* vitreous GeSe₂, one H2O molecule, most stable site in a single supercell, center 2.98 Å from the nearest unperturbed host atom, shortest guest–host distance d(H–Se) = 2.59 Å, static: r2SCAN+rVV10 (remark: a learned potential made the glass) atoms-in-molecules (AIM) net molecular charge -0.03 e, max. bond length (molecule) 0.972 angstrom, largest single-atom displacement of the glass network 0.22 angstrom, strain energy E_strain of the host glass 0.05 eV